DFT results

* CuAu-I GaAlAs2, molybdenum interstitial defect (Mo(i)), ordered alloy: r²SCAN closest molybdenum–gallium distance, charge state +2 2.63 Å, closest molybdenum–gallium distance, charge state +1 2.57 Å, closest molybdenum–gallium distance, charge state 0 2.52 Å
* InGaZnO4 (amorphous), O atom (bonded to 1 In and 2 Ga at 1.87 to 2.29 Å), pristine, quenched model 4: r2SCAN with semicore states (remark: such values missed their lab check; a learned potential made the glass) C_Q (e²qQ/h) of ¹⁷O 4.84 MHz
* Sr-doped polar orthorhombic HfO2 (Pca2₁) with Sr on 3.12% of cation sites and charge-compensating vacancies on 1.56% of O sites, single-domain (111) epitaxial film at 0% in-plane biaxial strain, single Hf31SrO63 SQS, 1 ∥ long axis, 3 ∥ polarization defined relative to the fluorite phase: r²SCAN (remark: not checked against measurements) effective d33 of a film clamped by its substrate, along the film normal -2.57 pm/V
* wurtzite AlN with 8.33% Li and 16.7% Si on the cation sublattice, σ = 0, monodomain, single SQS configuration, Al36Si8Li4N48: PBEsol (remark: the same calculation in r2SCAN+rVV10 missed its lab check) piezoelectric charge constant d33 5.6 pm/V, piezoelectric charge constant d31 -2.3 pm/V, piezoelectric charge constant d15 -3.1 pm/V, clamped-film piezoelectric coefficient d33,f along c 4.31 pm/V
* AlN(10-10) with each surface Al terminated by one F and each surface N by one H, etch step *Al + *NH + HCl(g) + H2O(g) → *Al-Cl + *NH-H + H2O(g) (HCl splitting its H-Cl bond over Al and NH, with H2O as the proton's relay), in-plane cell area of 0.93 nm²: r2SCAN+rVV10 length of the newly formed Al–Cl bond in the product 2.21 Å, length of the newly formed N–H bond in the product 1.03 Å
* gaseous SbCl2⁺, singlet, cation of: antimony dichloride: ωB97X-D3(BJ) Sb(center)–Cl(ligand) distance 2.237 Å, Cl–Sb–Cl angle 100 degrees
* the gas-phase dissociative ionization e⁻ + GaEt → Ga⁺ + C2H5 + 2 e⁻: PBE0-D3(BJ)//ωB97X-D3(BJ) (remark: not checked against measurements) thermodynamic threshold energy at 0 K 8.36 eV
* cleavage of the CuF–Cl bond in gas-phase CuFCl: r2SCAN-D4//ωB97X-D3(BJ) (remark: not checked against measurements; an electronic state is unsure) bond strength (BDE, 0 K) 3.39 eV
* the gas-phase ligand exchange MoCl4 + BH3 → MoHCl3 + BH2Cl: collision-limit rate theory on CCSD(T)//ωB97X-D3(BJ) (remark: not checked against measurements; no saddle was found, and the real rate may be far lower) decadic logarithm of an upper limit on the reaction rate constant in cm³ per molecule per second at 100 °C in the high-pressure limit -9.3, decadic logarithm of an upper limit on the reaction rate constant in cm³ per molecule per second at 200 °C in the high-pressure limit -9.2, decadic logarithm of an upper limit on the reaction rate constant in cm³ per molecule per second at 300 °C in the high-pressure limit -9.2, decadic logarithm of an upper limit on the reaction rate constant in cm³ per molecule per second at 400 °C in the high-pressure limit -9.1
* trimolybdenum silicide (space group Pm-3n), randomly distributed Si_Mo substitutional defects, 12.0 defects per 100 lattice sites, i.e. 16% of the Mo sublattice: PBEsol typical Si–Si nearest-neighbor distance 2.59 Å, typical dNN(Si→Mo) 2.61 Å, typical Mo–Mo nearest-neighbor distance 2.44 Å
* gas-phase dissociative ionization e⁻ + WF5(NEt2) → WF4(NEt2) + F⁺ + 2 e⁻: PBE0-D3(BJ)//ωB97X-D3(BJ) (remark: not checked against measurements) thermodynamic threshold energy at 0 K 21.83 eV
* the reaction Ti(CH3)2Cp2(g) + 2/3 Si3H8(g) → TiSi2(s) + 12/5 CpH(g) + 52/15 H2(g): r2SCAN+rVV10//rev-vdW-DF2 (remark: this method missed its lab check, putting depositions too far uphill) reaction energy (electronic) 1.33 eV, Gibbs reaction energy at 200 °C, all gases at 1 bar each -1.37 eV, Gibbs reaction energy at 300 °C, all gases at 1 bar each -1.86 eV, Gibbs reaction energy at 400 °C, all gases at 1 bar each -2.35 eV
* single Ni-for-W substitution 1.2 Å under the terminating Si plane of tetragonal WSi2(112): RPBE on rescaled rev-vdW-DF2 geometries (remark: the same calculation in rev-vdW-DF2 missed its lab check on pure metals) substitutional formation energy referenced to ferromagnetic solid Ni and to solid W 0.69 eV, energy of segregation from the corresponding site 5.1 Å deep to this site (negative if favorable) -0.60 eV
* BaCu2Ga intermetallic (space group R-3m), at the r2SCAN equilibrium geometry: HSE06 + Boltzmann transport with a constant mean free path (remark: the same calculation in r2SCAN missed its lab check; so anisotropic that a polycrystal's value can lie far from the mean) Hall carrier density at 295 K from the absolute value of the average Hall coefficient 2.28 ×10²² cm⁻³, Hall mobility μH at 295 K per nanometer of mean free path 1.90 cm²/Vs
* beta-silicon nitride, rhenium at the silicon position (Re(Si)), N↑ − N↓ equivalent to 2 μB at q = -5 and 1 μB at q = -6: HSE06 (remark: an unsure charge correction) transition level ε(−5/−6) measured from the VBM 5.53 eV, transition level ε(−5/−6) measured down from the CBM 0.24 eV
* the gas-phase reaction HF + SiCl(OSiH3)3 → HCl + SiF(OSiH3)3, second reactant: a molecular model of a chloride; surface modeled: silica: PBE0-D3(BJ)//ωB97X-D3(BJ) (remark: not checked against measurements) enthalpy change from reactants to products at 298 K -46.4 kJ mol⁻¹
* SiCl4 surface species on tetragonal MoSi2(110) with Mo and Si in the outermost layer: detailed balance with unit sticking on rev-vdW-DF2 (remark: this method missed its lab check on binding energies) base-10 logarithm of the desorption rate constant in s⁻¹ at 200 °C -3.0, base-10 logarithm of the desorption rate constant in s⁻¹ at 300 °C 0.2, base-10 logarithm of the desorption rate constant in s⁻¹ at 400 °C 2.4
* GeH2F2⁻(g) → GeH2F⁻(g) + F(g): ωB97M-V//ωB97X-D3(BJ) (remark: not checked against measurements) dissociation energy at 0 K 3.60 eV
* m-ZrO2(-111) hydroxylated with 4.5 bridging OH nm⁻², bis(ethylcyclopentadienyl)ruthenium adsorbed on a full inhibitor layer of (dimethylamino)trimethylsilane (bound by SiMe3(NMe2) + H* → SiC3H9* + C2H7N; 3.0 per nm²), supercell area of 1.33 nm²: optB88-vdW//r2SCAN+rVV10 (remark: not checked against measurements) adsorption energy for molecular (undissociated) adsorption, negative if favourable -0.76 eV
* (2×1) phase of Cl-covered Si(001), reaction SiH4(g) + Cl* → SiH3* + HCl(g) (exchange with a surface group; the two bonds swap partners) at a surface Ge atom next to Ge, surface supercell of 2.36 nm²: ωB97M-V//r2SCAN+rVV10 (remark: not checked against measurements; other bonds change too) E_rxn (separated products vs. separated reactants) 0.15 eV, energy of reaction from isolated reactants to adsorbed products, before any product desorbs 0.22 eV
* hydrogenated amorphous silicon carbide (SiC:H) with 42% H (modelled as Si40C44H60), one N2 molecule, at one cell's lowest site, centred 2.3 Å from the nearest atom of the undisturbed glass, closest contact N to H 2.43 Å, at rest: r2SCAN+rVV10 (remark: the glass is a bond-switching model) total Bader charge of the molecule -0.05 e, bond length of the molecule 1.114 Å, max. glass-atom displacement 0.30 Å, deformation energy of the glass 0.05 eV
* germanium (space group Fd-3m), fully relaxed (001)[110] shear deformation: r²SCAN Cauchy shear stress τ under 1.4% shear deformation 0.93 GPa, Cauchy shear stress τ under 3.5% shear deformation 2.31 GPa, Cauchy shear stress τ under 7% shear deformation 4.48 GPa, Cauchy shear stress τ under 10.5% shear deformation 6.40 GPa, Cauchy shear stress τ under 14% shear deformation 8.09 GPa, Cauchy shear stress τ under 17.5% shear deformation 9.55 GPa
* amorphous Ga-Zn mixed oxide with a molar Ga-to-Zn ratio of 2:1, O atom (bonded to 3 Ga; to 4 Ga without the defect; 3.75 Å from the defect) at an O vacancy holding two H (charge 0; as two H on metals; the missing O was bonded to 3 Ga; nearest metals Ga at 1.6 Å, Ga at 2.2 Å, Ga at 3.1 Å, Zn at 3.2 Å and Ga at 3.3 Å): LAK on r2SCAN geometries (remark: such values missed their lab check; a learned potential made the glass) C_Q (e²qQ/h) of ¹⁷O 4.40 MHz
* gas-phase ion-pair formation e⁻ + BH2(NHMe) → BH(NHMe)⁺ + H⁻ + e⁻: r2SCAN-D4//ωB97X-D3(BJ) (remark: not checked against measurements) thermodynamic threshold energy at 0 K 10.44 eV
* hexagonal close-packed Ru(10-10) with one C adsorbate per cell, termination with d₁₂ = 0.78 Å as cut, surface area per cell 92 Å²: r2SCAN + Boltzmann transport (remark: this method missed its lab check) surface diffuseness 1 − p (0 = fully specular) 0.701, resistivity increase due to surface scattering times film thickness, per surface, for thick films, averaged over the direction of current flow 4.74 μΩ cm nm, (ρ − ρ_bulk)·d per surface of a thick film, current parallel to [1-210] 5.88 μΩ cm nm, (ρ − ρ_bulk)·d per surface of a thick film, current parallel to [0001] 3.59 μΩ cm nm, diffuse electron scattering cross section per defect 22.8 Å², defect-induced increase in the resistivity-thickness product, scaled to a defect density of 1 nm⁻² 1.54 μΩ cm nm
* bare RuAl(110), surface Ru atom (bonded to 6 Al and 4 Ru, and to Xe of the adsorbate; level with the adsorbate-free surface's top heavy atom) beside reacted XeF2 (split into Xe (on Ru), F (on Al) and F (on Al and Ru)), coverage 1.00 per nm²: r2SCAN ΔSCF on r2SCAN+rVV10 geometries (remark: its lab check passed, but had no case like this; its calibration, in a metal, may not carry over; other products may be lower) binding energy of the Ru 3d5/2 photoemission line (zero at the Fermi level, calibrated using one measured line) 278.58 eV
* the gas-phase reaction Zr(NMe2)4(py) → Zr(NMe2)4 + pyridine, py: pyridine: a collision-limit estimate on ωB97M(2)//PBE0-D3(BJ) (remark: not checked against measurements) upper bound on log10(k∞/s⁻¹) at 200 °C 12.6
* bare W(110) slab, intact adsorbed pyrrole, surface coverage 0.88 nm⁻²: r2SCAN on r2SCAN+rVV10 geometries work function after adsorption 3.85 eV
* alpha-quartz germanium dioxide, nitrogen at the oxygen position (N(O)), spin-1 center in the +1 charge state, symmetry close to C1: DD-PBE0 on HSE06 geometries (remark: a lower, rearranged state exists) total net spin on germanium atoms -0.01 electrons, total net spin on nitrogen atoms 1.87 electrons, total net spin on oxygen atoms 0.14 electrons
* oxidation of the Si-Si bond in the SiGe cluster model SiH2(OH)-Si(SiH3)(GeH3)2 by aqueous H2O2, explicit solvation by 3 extra waters, 1 molar etchant, oxidation in more than one elementary step: PBE0-D3(BJ)/SMD//B3LYP-D4 (remark: this method missed its lab check; in ωB97M-V/SMD it lies below a neighboring minimum, so is no barrier from that side) ΔG(separated reactants → TS1) for Si-O formation with 2 H transfers at 25 °C 72.4 kJ mol⁻¹, relative Gibbs energy of TS2 (2 H transfers, 25 °C, separated reactants = 0) 70.1 kJ mol⁻¹
* OH-terminated amorphous Al2O3 (7.2 OH nm⁻²), reaction O-[C2H6ClSi]* + MoO2Cl2 → O-MoOCl2(O[C2H6ClSi])* at a full inhibitor layer of dichlorodimethylsilane (bound by SiMe2Cl2 + H* → SiC2H6Cl* + HCl; 3.6 per nm²), less one molecule per cell,, surface cell area 1.11 nm², p = 10 Pa: transition-state theory on rev-vdW-DF2//r2SCAN+rVV10 (remark: not checked against measurements; one patch of a glass that a learned potential made; the slab has a lower form; with estimated vibrations) activation energy of the reaction from the adsorbed state, from the local Arrhenius slope at 400 °C 0.88 eV, log10 k_fwd (k_fwd in s⁻¹, adsorbed reactant) at 400 °C 4.8, common logarithm of the rate coefficient for the reverse process (per second) at 400 °C 3.5, log10(forward TOF / s⁻¹) at 400 °C, without the back reaction -4.5
* extra La atom in amorphous SiOₓ with x = 1.5, q = 0, average of the lowest-energy sites of the cells: DD-PBE0 on r2SCAN geometries (remark: not checked against measurements; the glass is a bond-switching model) solution energy with a gas-phase La atom as reference -3.40 eV